DFT results

AM05 gives Sr2MnGe2OS6 (P-421m) (spins alternating (100) planes) (remark: doubtful: it includes the strain energy of another functional's geometry) an energy relative to the ferromagnetic start of -28.21 meV per Mn atom. LDA predicts that BaMn2PSb (I4mm) (no spin) (remark: doubtful: it includes the strain energy of another functional's geometry) has an energy relative to the ferromagnetic start of 114.1 meV per Mn atom. PBEsol gives ZnCdMnNbO6 (P1) (treated as non-magnetic) an energy relative to the ferromagnetic start of 987.5 meV per Mn atom. PBEsol gives Hf6MnAsP (P-6) (treated as non-magnetic) (remark: doubtful) an energy relative to the ferromagnetic start of 21.98 meV per Mn atom. PBEsol gives Cd4MnS4Se (I-4) (treated as non-magnetic) an energy relative to the ferromagnetic start of 1926 meV per Mn atom. HSE06 gives LaMnAl6 (P4/mmm) (collinear AFM, moments changing sign from one (110) plane to the next) (remark: doubtful: it includes the strain energy of another functional's geometry) an energy relative to the ferromagnetic start of 197.3 meV per Mn atom. LDA predicts that CdMnSSe (Pmm2) (treated as non-magnetic) (remark: doubtful: it includes the strain energy of another functional's geometry) has an energy relative to the ferromagnetic start of 108.3 meV per Mn atom. LDA+U gives La3MnAlS7 (P6_3) (collinear AFM, moments changing sign from one (0001) plane to the next) (remark: doubtful: it includes the strain energy of another functional's geometry) an energy relative to the ferromagnetic start of -100.8 meV per Mn atom.